compound	symmetry	functional	maximum local moment m_max [μ_B]	μ_0M [T]	absolute DOS spin polarization at E_F [%]	E(lowest non-FM order) − E(FM) [meV per magnetic atom]
trigonal Hg2Ta3Se6	No. 164	r2SCAN+rVV10	0.32	0.00	0.00	-26